First-principles data

1. PbGe3STeSe2 (space group Pm): LDA (VWN) (remark: doubtful: it includes the strain energy of another functional's geometry) alloy formation enthalpy from the Pm parent compounds PbGe3SSe3 and PbGe3STe3 2.007 meV/atom